r2SCAN+rVV10 predicts that RuNi2Cu [P-6m2] ((11-20) biaxial strain, ε∥ = +1%, ε⊥ = 0) has a density of states within about 0.2 eV of the Fermi energy of 0.997 states/eV per atom, a mean carrier speed at the Fermi energy of 3.434 10⁵ m/s, a strain energy Es of 3.830 meV per atom and a half-trace of the in-plane stress tensor (compression negative) of 5.085 GPa.
HSE06 gives ZrPtGa [P63/mmc] a density of states within about 0.2 eV of the Fermi energy of 0.497 states/eV per atom.
LDA gives TiPt2S2Se4 [P3m1] (P = 4 GPa) a density of states within about 0.2 eV of the Fermi energy of 0.289 states/eV per atom.
MS2 predicts that TaPd2 [Immm] (under biaxial strain of +2.4% in the (001) plane) (remark: doubtful: the average over energy may be far from the value at the Fermi level itself, and can even change the other way) has a density of states within about 0.2 eV of the Fermi energy of 0.617 states/eV per atom.
SCAN gives Mo5Al [Cmmm] a density of states within about 0.2 eV of the Fermi energy of 0.921 states/eV per atom.
optB88-vdW predicts that Ta2Al3Si [Fmmm] has a density of states within about 0.2 eV of the Fermi energy of 0.320 states/eV per atom.
mBEEF gives VHf2NbC4 [Pmmm] a density of states within about 0.2 eV of the Fermi energy of 0.377 states/eV per atom.
vdW-DF-C09 predicts that TiCr2SiC4 [P3m1] has a density of states within about 0.2 eV of the Fermi energy of 0.376 states/eV per atom.
PBEsol gives TiPt6Pd [P4/mmm] a density of states within about 0.2 eV of the Fermi energy of 0.912 states/eV per atom, a VRH shear modulus G of 102.7 GPa, a VRH Young's modulus of 273.0 GPa, an elastic modulus C11 of 418.3 GPa, an elastic modulus C12 of 163.8 GPa and an elastic modulus C13 of 218.4 GPa.
r2SCAN gives AgCuSb [F-43m] a density of states within about 0.2 eV of the Fermi energy of 0.332 states/eV per atom and a mean carrier speed at the Fermi energy of 10.17 10⁵ m/s.
vdW-DF3-opt2 gives WMoCrC3 [P-6] a density of states within about 0.2 eV of the Fermi energy of 0.238 states/eV per atom.
SCAN+rVV10 predicts that ZrPdAg [P4/nmm] has a density of states within about 0.2 eV of the Fermi energy of 0.619 states/eV per atom.